First-principles data

- Sc2RuSn, (110) film, about 9 Å thick (on the ordered crystal's own axes), with Rh for the outermost Ru: r2SCAN meta-GGA DOS within ~0.2 eV of EF 0.697 states/eV per atom
- BaAu3Si [R3m], (11-20) surface, 13.5 Å film: HSE06 hybrid DFT (remark: doubtful: the cells may differ in a second way, such as a distortion that only some of them made, so their differences needn't come from the stated change) DOS within ~0.2 eV of EF 0.364 states/eV per atom